Simulation summary

Compound, Symmetry, System, Functional, Remark, Trap level Et − Ev (+2/+1) [eV], Trap depth Ec − Et (+2/+1) [eV], Trap level Et − Ev (+1/0) [eV], Trap depth Ec − Et (+1/0) [eV]
tetragonal Al2SiTe, "I-42d, tetragonal", Te-on-Si antisite defect, HSE06, further charges may be stable, 1.44, 0.14, 1.55, 0.03